DFT results

ωB97M-V//r2SCAN+rVV10 run on hydroxylated (101) surface of α-cristobalite SiO2, 4.9 OH nm⁻², all single silanols, reaction O-H* + Ni(iPr-amd)2 → O-Ni(iPr-amd)* + HiPr-amd (first ligand exchange; iPr-amd = N,N'-diisopropylacetamidinato), 1.63 nm² cell (remark: not checked against measurements) finished: adsorption energy before reaction (negative if bound) = -1.42 eV, energy of the separated products relative to the separated reactants = -0.41 eV, ΔE_rxn from the separated reactants to the separated products, at the most favourable site found = -0.70 eV